formula; space group; method; result
K3BS3; P21/c; r2SCAN+rVV10; "elastic tensor component C44 7.0 GPa; elastic tensor component C55 7.6 GPa; elastic tensor component C66 15.7 GPa; elastic tensor component C15 -5.4 GPa; elastic tensor component C25 0.0 GPa; elastic tensor component C35 -5.2 GPa"
orthorhombic NH4CsF2; Pnma; r²SCAN; "elastic tensor component C44 10.1 GPa; elastic tensor component C55 7.2 GPa; elastic tensor component C66 7.3 GPa"
Sr5Ca; Cmmm; r²SCAN; "elastic tensor component C44 8.6 GPa; elastic tensor component C55 8.5 GPa; elastic tensor component C66 9.3 GPa"
orthorhombic ScAsO4; Cmcm; r²SCAN; "elastic tensor component C44 75.8 GPa; elastic tensor component C55 64.8 GPa; elastic tensor component C66 37.3 GPa"
tetragonal HfMg2Sc; P4mm; r²SCAN; "elastic tensor component C11 130 GPa; elastic tensor component C12 10.2 GPa; elastic tensor component C13 41.1 GPa; elastic tensor component C33 82.2 GPa; elastic tensor component C44 67.6 GPa; elastic tensor component C66 24.8 GPa"
orthorhombic Zn5Mg7La; Imm2; r²SCAN; "elastic tensor component C44 40.9 GPa; elastic tensor component C55 40.0 GPa; elastic tensor component C66 37.0 GPa"
monoclinic Zn7Au2Ag2; C2/m; r²SCAN; elastic tensor component C46 -4.1 GPa
C8H2O3Br2; P-1; r2SCAN+rVV10; "elastic tensor component C11 27.3 GPa; elastic tensor component C12 9.1 GPa; elastic tensor component C13 15.0 GPa; elastic tensor component C22 16.3 GPa; elastic tensor component C23 4.3 GPa; elastic tensor component C33 36.1 GPa"
cubic Nb4ZnTe8; F-43m; r2SCAN+rVV10; "elastic tensor component C11 99.0 GPa; elastic tensor component C12 38.3 GPa; elastic tensor component C44 36.5 GPa"
SrCaMg2Bi4; I4mm; r2SCAN+rVV10; "elastic tensor component C11 84.9 GPa; elastic tensor component C12 28.3 GPa; elastic tensor component C13 15.7 GPa; elastic tensor component C33 54.5 GPa; elastic tensor component C44 20.8 GPa; elastic tensor component C66 32.9 GPa"
monoclinic Ga2Y2Si; C2/m; r²SCAN; "elastic tensor component C44 71.5 GPa; elastic tensor component C55 51.8 GPa; elastic tensor component C66 55.7 GPa; elastic tensor component C15 -10.5 GPa; elastic tensor component C25 0.8 GPa; elastic tensor component C35 -20.1 GPa"
orthorhombic MoSrO4; Cmcm; r²SCAN; "elastic tensor component C44 24.1 GPa; elastic tensor component C55 5.4 GPa; elastic tensor component C66 6.2 GPa"